DFT results

When the surface reaction CH3C(O)O* + O* ⟶ CH2C(O)O* + OH* on the Ir(100) slab is calculated with RPBE//rev-vdW-DF2 (remark: the barrier may be too low, as DFT didn't follow the whole path; a lower minimum lies just before the saddle), the activation energy Ea (reference: reactants adsorbed separately) is 1.44 eV.